DFT results

Q: What does transition-state theory on PBE0-D3(BJ) give for the gas-phase reaction HfCl3(OtBu) → HfCl3(OH) + Me2C=CH2 (remark: not checked against measurements)?
A: The decadic logarithm of k∞ in s⁻¹ at a temperature of 200 °C is -8.7, the decadic logarithm of k∞ in s⁻¹ at a temperature of 300 °C is -4.7 and the decadic logarithm of k∞ in s⁻¹ at a temperature of 400 °C is -1.9.

Task: estimate the rev-vdW-DF2//r²SCAN+rVV10 result for the reaction O-H* + MoCl5 → O-MoCl4* + HCl at a full inhibitor layer of hexafluoroacetylacetone (enol) (bound by Hhfac + OH* → C5HO2F6* + H2O; 2.7 per nm²) on OH-terminated amorphous Al$_2$O$_3$ (7.2 OH nm⁻²) (lateral cell area: 1.11 nm²) (remark: not checked against measurements; one patch of a glass that a learned potential made; the slab has a lower form).
Answer: TS energy relative to separated reactants 2.14 eV, activation energy from the adsorbed state 2.54 eV, TS energy on the inhibited surface relative to that on the uninhibited surface, each at its best site 3.15 eV, ΔE$_r$ for forming the adsorbed products from the non-interacting reactants 1.72 eV and reaction energy from the separated reactants to the separated products 1.28 eV